Calculated properties

| Formula | Symmetry | Theory | Optical dielectric constant ε_∞ calculated with HSE06 |
|---|---|---|---|
| orthorhombic dibarium silicate | - | HSE06, on the structure from r2SCAN0 | 3.24 |
| Al2GaN3 | Cm | HSE06, on the structure from r2SCAN | 4.45 |
| SrSi6N8 | Imm2 | HSE06, on the structure from r2SCAN | 4.19 |
| BaSc2Se4O12 | P-1 | HSE06, on the structure from r2SCANh | 3.14 |
| ScYSe3 | Pnma | HSE06, on the structure from r2SCAN+rVV10 | 7.93 |
| SnZn2S4 | I-42m | HSE06, on the structure from r2SCANh | 5.31 |
| FeSi-type RuGe | - | HSE06, on the structure from r2SCAN | 22.92 |
| barium zinc oxide (BaZnO2) | P3_121 | HSE06, on the structure from r2SCAN0 | 3.60 |
| AlInO3 | Pnma | HSE06, on the structure from r2SCAN | 3.85 |
| AuSm3O6 | P-1 | HSE06, on the structure from r2SCANh | 4.39 |
| CdAl4As4S | P1 | HSE06, on the structure from r2SCAN | 7.75 |
| ZrCuNaS3 | Cmcm | HSE06, on the structure from r2SCAN | 6.87 |